DFT results

Within HSE06 hybrid DFT, Br15 Mn1 Pa6 (Im-3m) is found to have a calculated band gap of 0.3 eV.

B2 Ge1 Ni6 (Immm) was studied in r2SCAN meta-GGA, where its calculated band gap equals 0.0 eV.